Simulation summary

KSrNbBiO6 in F-43m / PBEsol / theoretical band-gap energy 0.0 eV
Y2Co2O3S3 in P-4m2, tetragonal / PBE / N(E) within ~0.2 eV of EF 0.636 states/eV per atom / spin polarization around the Fermi energy -35.49 % / largest atomic spin magnetic moment 0.507 μB
HfV2C3 in C2/m, monoclinic, at the lattice parameters of HfTa2C3 / PBEsol / N(E) within ~0.4 eV of EF 0.573 states/eV per atom
Co3Al in P-6m2 / LAK / N(E) within ~0.2 eV of EF 0.605 states/eV per atom / Fermi-surface average of vF 3.692 10⁵ m/s / spin polarization around the Fermi energy -45.25 % / largest atomic spin magnetic moment 2.001 μB